DFT results

* SiCl₄* dissociation into SiCl₃* and Cl* on the Si-terminated (112) surface of tetragonal WSi₂ with 6.4 preadsorbed Br atoms per nm², 1.24 nm² surface supercell: rev-vdW-DF2 (remark: this method missed its lab check on clean surfaces' barriers; the layer has a lower arrangement that the search missed; the surface itself rearranges; counts from the reactant's rearranged layer; the top may be too high, as its layer is in a higher form than the reactant's) apparent activation barrier, referenced to the gas-phase reactant 1.53 eV
* the reaction Ru(CH2CHCHCH2)(PhEt)* → Ru(PhEt)* + CH2CHCHCH2* on Ru(10-15) precovered with 11.8 H per nm², 1.69 nm² cell, PhEt: ethylbenzene: RPBE//rev-vdW-DF2 apparent activation barrier, referenced to the gas-phase reactant 0.37 eV
* reaction Mo(CH2CHCH2)Cp(CO)2* → Mo(cyclo[CCHCHCHCH])(CH2CHCH2)(CO)2* + H* on Mo(321) precovered with 1.8 (Cp) per nm², 1.67 nm² surface supercell: rev-vdW-DF2 (remark: this method missed its lab check on clean surfaces' barriers) apparent activation barrier, referenced to the gas-phase reactant -4.19 eV
* reaction NiCp(NO)* → Ni(cyclo[CCHCHCHCH])(NO)* + H* on Al/Ni-terminated NiAl(110) precovered with 22.4 Ni per nm², 0.94 nm² surface supercell: optB88-vdW//rev-vdW-DF2 (remark: the same calculation in rev-vdW-DF2 missed its lab check on clean surfaces' barriers; the surface itself rearranges; the layer rearranges into a higher form than its reference, and a lower one may exist) apparent activation barrier, referenced to the gas-phase reactant -2.85 eV
* the reaction IrH(PF3)4* → Ir(PF3)4* + H* on Ir(111) precovered with 3.7 N per nm², 1.61 nm² cell: optB88-vdW//rev-vdW-DF2 (remark: the same calculation in rev-vdW-DF2 missed its lab check on clean surfaces' barriers; the barrier may be too low, as DFT didn't follow the whole path; any barrier to entering the layer is left out) apparent activation barrier, referenced to the gas-phase reactant -0.42 eV
* reaction Sc(N(CH3)2)3* → Sc(N(CH3)2)2* + N(CH3)2* on Al/Sc-terminated Al3Sc(111) precovered with 10.3 H per nm², 2.03 nm² surface supercell: optB88-vdW//rev-vdW-DF2 (remark: the same calculation in rev-vdW-DF2 missed its lab check on clean surfaces' barriers) apparent activation barrier, referenced to the gas-phase reactant -1.42 eV, E_TS(covered) − E_TS(clean), both relative to the gas phase 0.69 eV
* reaction Al(CH3)2Cl* → Al(CH3)Cl* + CH3* on Al-terminated γ-TiAl(110) precovered with 6.6 I per nm², 1.37 nm² surface supercell: RPBE//rev-vdW-DF2 (remark: the saddle has no imaginary mode on a rigid slab; the surface itself rearranges; the layer rearranges into a higher form than its reference, and a lower one may exist; may include a further rebuilding of the surface) apparent activation barrier, referenced to the gas-phase reactant 3.11 eV
* Co(CH₂CHCH₂)(CO)₃* → Co(CH₂CHCH₂)(CO)₂* + CO* on CH₂CHCH₂-precovered (2.6 nm⁻²) Co/Si-terminated CoSi(100), 1.56 nm² surface supercell: r2SCAN+rVV10//rev-vdW-DF2 (remark: the same calculation in rev-vdW-DF2 missed its lab check on clean surfaces' barriers; the barrier may be too high, as the path starts above the reactants' lowest state; any barrier to entering the layer is left out; the slab's lower magnetic state isn't used) apparent activation barrier, referenced to the gas-phase reactant -0.89 eV